{"compound": "cubic O3Sc2", "system": "Al_Sc, on the Sc site with 6 O neighbours at a mean 2.12 Å, net spin 1 μB at charge +1 and 0 μB at charge 0, in a metastable form at charge 0", "method": "HSE06 + one-dimensional multiphonon theory", "remark": "from an extrapolated curve; near or past the s-wave limit, so it only shows fast capture; such values missed their lab check badly, and real capture can be far faster", "direct MPE hole capture cross section at 450 K (initial charge 0) [cm²]": 2.2e-15}